Computed values

r²SCAN run on amorphous In-Ga-Zn oxide (In:Ga:Zn = 3:1:2), Zn atom (bonded to 4 O; 3.94 Å from the defect) at interstitial H (charge -1; as a hydroxyl; nearest metals Ga at 2.3 Å, In at 2.7 Å, In at 2.7 Å, Zn at 3.1 Å and In at 3.2 Å) (remark: not checked against measurements; a learned potential made the glass; metals trap two of the electrons, and in HSE06 such forms are almost never as stable as charge +1; includes a lasting rearrangement of the glass; without the cell's charged background, about 0.2 eV higher per unit of positive charge; with the core hole its sign may differ) finished: Zn 1s binding energy shift in the initial-state approximation, relative to the Zn mean in the pristine film = 0.48 eV, initial-state Zn 1s core-level binding energy shift relative to the same atom in the defect-free structure = 0.12 eV
ωB97M-V//ωB97X-D3(BJ) run on gas-phase dissociative electron attachment e⁻ + AlMe2(vinyl) → AlMe(vinyl) + CH3⁻ (remark: not checked against measurements) finished: minimum energy thermochemically required for the reaction at 0 K = 3.61 eV
r2SCAN+rVV10 run on amorphous Si3N4, one H2 molecule, at one cell's lowest site, centred 2.39 Å from the nearest atom of the undisturbed glass, closest contact H to N 2.24 Å, at rest (remark: a learned potential made the glass; for the intact gas, which may also react with the glass) finished: harmonic wavenumber ν̃ of the highest-frequency guest mode in a rigid glass matrix = 4360 cm-1, 2nd highest guest harmonic frequency in the frozen-host approximation = 730 cm-1, rigid-host harmonic frequency ω of guest mode 3 (in descending order of frequency) = 610 cm-1, 4th highest harmonic frequency of the guest (host atoms fixed) = 550 cm-1, 5th highest harmonic frequency of the guest (host atoms fixed) = 460 cm-1, 6th highest harmonic frequency of the guest (host atoms fixed) = 430 cm-1
ωB97M-V//ωB97X-D3(BJ) run on MgH(OH)⁻(g) → Mg(OH)(g) + H⁻(g) (remark: not checked against measurements) finished: ΔE_diss(0 K) = 2.37 eV
r²SCAN run on InGaZnO4 in a low-density amorphous state at 5.53 g/cm³, O atom (bonded to 1 In and 2 Ga; 3.17 Å from the defect) at interstitial H (charge +1; as a hydroxyl; nearest metals Zn at 2.5 Å, Zn at 2.5 Å, In at 2.8 Å, Zn at 3.4 Å and In at 3.5 Å) (remark: not checked against measurements; a learned potential made the glass; without the cell's charged background, about 0.2 eV higher per unit of positive charge; with the core hole its sign may differ) finished: O 1s binding energy shift in the initial-state approximation, relative to the O mean in the pristine film = 0.61 eV, initial-state O 1s core-level binding energy shift relative to the same atom in the defect-free structure = 0.05 eV
harmonic transition-state theory on rev-vdW-DF2 run on HF* + O* → OH* + F* on Cu(111) (remark: this method missed its lab check on barriers) finished: log10 of the backward rate constant in site⁻¹ s⁻¹ at 300 °C and unit coverages = 8.1
HISS + transition-state theory with a kT/h prefactor run on AsGaIn≡As• near Al2O3 on As-terminated In0.5Ga0.5As(001), 1.4 Å into the In0.5Ga0.5As from interface 2, the lower As-terminated (001) face of In0.5Ga0.5As against Al2O3, total charge +1, reaction: As-H + H in a bond of the channel → bare As + H2 (remark: one path at one site in one model; the bonds that change differ from those named; an end point may not be fully relaxed; more than one step, with one saddle converged; the reactants have a lower arrangement; not checked against measurements) finished: decadic logarithm of the forward rate constant in 1/s, corrected for zero-point energy, at 125 °C = -11.9, decadic logarithm of the forward rate constant in 1/s, corrected for zero-point energy, at 400 °C = -1.5
HSE06-D3(BJ)//r2SCAN+rVV10 run on clean Si(001)-(2×1) surface, ε_xx = ε_yy = +3.0%, reaction AsH3(g) → AsH2* + H* (dissociative adsorption) at the two atoms of one dimer (bare Si and bare Si), A = 2.51 nm² per surface cell (remark: r2SCAN+rVV10 missed its lab check on barriers) finished: activation energy with respect to the adsorbed reactant = 0.57 eV, saddle-point energy relative to the separated reactants = -0.58 eV, activation energy of the reverse reaction = 2.06 eV
r2SCAN on PBEsol geometries run on cubic cobalt monosilicide (No. 198), randomly distributed N interstitials, 3.1 defects per 100 lattice sites finished: approximate relative contribution of cobalt to the PDOS at E_F = 93 %, approximate relative contribution of silicon to the PDOS at E_F = 5 %, approximate relative contribution of nitrogen to the PDOS at E_F = 2 %
rev-vdW-DF2 run on cyclo[C(CH3)(O)CHCHCHCHCH] adsorbed on Mo(110) finished: net adsorbate charge (Bader partitioning of the electron density) = -1.63 e, ΔΦ (after minus before adsorption) at one adsorbate per 1.12 nm² = -0.77 eV, upper end of the adsorbate's harmonic vibrational spectrum = 3052 cm-1
DD-r2SCAN run on monoclinic hafnium oxide (No. 14), Ti_i center, total magnetic moment 1 μB for q = -1 and 0 μB for q = -2 finished: mass-weighted displacement ΔQ between charge states -1 and -2 = 2.81 amu^½ Å, ΔR_max between charge states -1 and -2 = 0.16 Å
r2SCAN-D4//ωB97X-D3(BJ) run on gas-phase abstraction Pt(CH3)2(cod) + OH → Pt(CH2)(CH3)(cod) + H2O, cod: 1,5-cyclooctadiene (remark: the same calculation in ωB97M-V missed its lab check on transition metals' reaction enthalpies) finished: H(products) − H(reactants) at 298 K = -94.6 kJ mol⁻¹
CCSD(T)//ωB97X-D3(BJ) run on gas-phase electron-impact dissociative ionization TaO2Br + e⁻ → Br⁺ + TaO2 + 2e⁻ (remark: not checked against measurements) finished: minimum energy thermochemically required for the reaction at 0 K = 15.58 eV
RPBE on rescaled rev-vdW-DF2 geometries run on single copper solute atom on a substitutional site 3.7 Å below the (100) surface of rhodium (remark: the same calculation in rev-vdW-DF2 missed its lab check on pure metals) finished: E_sub (Cu replacing Rh, solid Cu and Rh as references) = 0.35 eV
r2SCAN+rVV10 run on amorphous SiO2 with 4.1 OH per nm², reaction [C2H5O]* + MoCl5 → Cl* + [C2H5O]MoCl4 at a full inhibitor layer of ethanol (bound by EtOH + OH* → C2H5O* + H2O; 3.4 per nm²), less one molecule per cell,, 1.45 nm² cell (remark: not checked against measurements; one patch of a glass that a learned potential made; the slab has a lower form) finished: E_TS − E(separated reactants) = 0.30 eV, energy barrier with respect to the adsorbed state = 1.38 eV, energy change of reaction from isolated reactants to adsorbed products = -0.56 eV, ΔE_r for non-interacting reactants going to non-interacting products = -0.03 eV
rev-vdW-DF2 run on Hf(NMe2)4 adsorbed on bare RuO2(110), coverage 0.85 per nm², reacted: its Hf on 3 O and 1 Ru, 2 of its N on 1 Ru, rearranged, and in the adsorbate 1 N-N bond formed (remark: the same calculation in r2SCAN+rVV10 missed its lab check; other products may be lower) finished: reactive chemisorption energy, gas-phase reference (negative = exothermic) = -4.48 eV
LDA run on layered hexagonal AlN doped with 4.17 cat% Cr, held flat, fully relaxed, single Al46Cr2N48 SQS (remark: not checked against measurements) finished: energy difference from the wurtzite phase, E − E_wurtzite = 144.8 meV per formula unit
B2GP-PLYP-D3(BJ)//ωB97X-D3(BJ) run on the gas-phase dissociation BiCl → Bi + Cl (remark: not checked against measurements) finished: bond dissociation energy D_0 = 3.06 eV
r2SCAN ΔSCF run on CaF2 (Fm-3m), Y on Ca's site, charge +1, atom: Ca with 8 F at 2.33 to 2.42 Å, 3.9 Å from the defect (remark: such values missed their lab check, which had only other elements) finished: Ca 2p XPS chemical shift relative to the defect-free host = 0.52 eV, initial-state Ca 2p binding-energy shift with respect to the pristine crystal = 0.52 eV, final-state contribution to the Ca 2p core-level shift relative to the perfect crystal = 0.00 eV
r2SCAN+rVV10 run on Mo monomer on W(110) with a quarter of the first-layer atoms replaced by Ni (remark: the added element's arrangement is assumed) finished: d_min(adatom–Ni) at the lowest-energy adsorption site = 2.34 Å, height above the topmost atom of the clean surface at the most stable adsorption site = 1.53 Å, Bader partial charge at the energetically preferred site = 0.00 e, Hirshfeld spin moment (absolute value) of the adsorbed atom at its global-minimum adsorption site = 0.00 μ_B
PBEsol ΔSCF on HSE06 geometries run on amorphous HfO2 film on amorphous InGa3Zn2O8, Ga atom (bonded to 5 O at 1.83 to 2.11 Å; 2.2 Å from the defect's centre; 2.5 Å into the amorphous InGa3Zn2O8 from the interface) at an O vacancy (charge +2; 2.5 Å into the amorphous InGa3Zn2O8 from the interface) in a stack (remark: atoms' shifts narrowly missed their lab check; one small model of the interface; includes a wider rearrangement of the stack) finished: defect-induced shift in the Ga 2p binding energy of the same atom = 0.73 eV, initial-state part of the defect-induced Ga 2p BE shift (same atom, with vs. without the defect) = 0.81 eV, Ga 2p ΔBE, final-state part (with defect minus without, same atom) = -0.08 eV
HSE06 (partly with r2SCAN force constants) + T-matrix and Boltzmann transport run on bixbyite indium oxide (No. 206), Fe_i center, q = +3, 5 unpaired spins, without phonon-carrier scattering (remark: the same calculation in r2SCAN missed its lab check on dopants that give free carriers; the defect's scattering is probably a little low; leaves out scattering by the defect's spin or reorientation) finished: lattice thermal conductivity at 300 K for a defect concentration of 1 × 10¹⁷ cm⁻³ = 12.7 W m-1 K-1, κ_lat(300 K) at a defect concentration of 1×10¹⁸ cm⁻³ = 12.5 W m-1 K-1, κ_L at 300 K with 1 × 10¹⁹ defects/cm³ = 11.1 W m-1 K-1, phonon thermal conductivity at 300 K and a defect density of 1 × 10²⁰ cm⁻³ = 6.89 W m-1 K-1
PBEsol on r2SCAN geometries run on an extra Li atom in amorphous Zr2Al2O7, mean over cells' lowest sites (remark: not checked against measurements; a learned potential made the glass; charge or spin leaves the guest in some cells) finished: (+1/0) donor level above the valence band = 3.27 eV
ωB97X-D3(BJ) run on gaseous Si(OMe)3(StBu), name: (tert-butanethiolato)trimethoxysilane finished: zero-point energy = 6.940 eV
B3LYP-D4/C-PCM run on first transition state in the aqueous cleavage of the Ge-O bond of GeH2(GeH3)-OH (a cluster model of germanium) by HCl, 3 further explicit waters, etchant at 1 mol/L, its parts already together, associative path; at this point: Ge-Cl forms and 2 H transfers finished: Ge–O_LG distance (LG: leaving group) = 1.892 Å, absolute value of the imaginary frequency = 541 cm-1, forming Ge–Cl bond distance = 3.132 Å, angle θ between the incipient bond and the bond to the leaving group (LG) = 169 degrees
harmonic transition-state theory on optB88-vdW//rev-vdW-DF2 run on Al(CH3O)I(a) → AlI(a) + CH3O(a) at the Al-terminated Al3Ta(110) surface (remark: the same calculation in rev-vdW-DF2 missed its lab check on barriers; the saddle has no imaginary mode on a rigid slab) finished: log₁₀ of the forward rate constant k_f (s⁻¹) at 200 °C = 4.9, log₁₀ of the forward rate constant k_f (s⁻¹) at 300 °C = 6.2, log₁₀ of the forward rate constant k_f (s⁻¹) at 400 °C = 7.1
PBEsol run on wurtzite GaN with Sc on 33.3% of the cation sites, (0001) film at 0% biaxial strain, one quasi-random Ga32Sc16N48 cell, single domain (remark: not checked against measurements) finished: second-order elastic constant C11 = 273 GPa, second-order elastic constant C12 = 137 GPa, second-order elastic constant C13 = 120 GPa, second-order elastic constant C33 = 222 GPa, second-order elastic constant C44 = 73 GPa
DD-PBE0 on r2SCAN geometries run on iron interstitial in amorphous SiO2, charge state +3, E_F at midgap, averaged over the lowest-energy site of each cell (remark: not checked against measurements; a learned potential made the glass) finished: solution energy relative to an isolated Fe atom = 2.18 eV
scalar-relativistic CCSD(T) run on neutral V atom interacting with a neutral Xe atom in vacuum, zero of energy at infinitely separated atoms, lowest electronic state obtained (remark: not checked against measurements) finished: interatomic potential at 2.6 Å = 0.585 eV, interatomic potential at 2.8 Å = 0.393 eV, interatomic potential at 3 Å = 0.289 eV
CCSD(T)//ωB97X-D3(BJ) run on the gas-phase dissociative electron attachment e⁻ + PtBr → Pt + Br⁻ (remark: not checked against measurements; a ground state's spin is unsure) finished: minimum energy thermochemically required for the reaction at 0 K = -0.42 eV
rev-vdW-DF2 run on (110) tetragonal pentamolybdenum trisilicide surface (No. 140), outer planes as cut: Mo2/Si/Mo2/Mo2Si2 at depths of 0.0/0.1/1.0/2.4 Å, axes: 9.7 × 9.7 × 4.9 Å (remark: not checked against measurements) finished: surface formation energy (at mid-range chemical potentials) = 3.02 J/m², surface formation energy (Si-poor limit) = 2.98 J/m², surface formation energy (Si-rich limit) = 3.06 J/m²
transition-state theory on optB88-vdW//r2SCAN+rVV10 run on amorphous TiO2 film surface with an areal OH density of 4.1/nm², reaction Hf(MeCp)2Me2 → Hf(MeCp)2Me* + Me* (Hf(MeCp)2Me2 = dimethylbis(methylcyclopentadienyl)hafnium), supercell area 1.46 nm², p_gas = 10 Pa (remark: r2SCAN+rVV10 missed its lab check on sticking probabilities; a lower path may exist; one patch of a glass that a learned potential made; the saddle may be that of another motion; with estimated vibrations) finished: log10 of the surface reaction rate constant relative to the adsorbed state, k in s⁻¹, T = 250 °C = 4.8